ordered BiBr₁.₅Cl₁.₅, freestanding sheet by optB88-vdW (remark: doubtful: it includes the strain energy of another functional's geometry) -> alloy formation energy referenced to the corresponding BiBr₃ and BiCl₃ sheets 1.585 meV/atom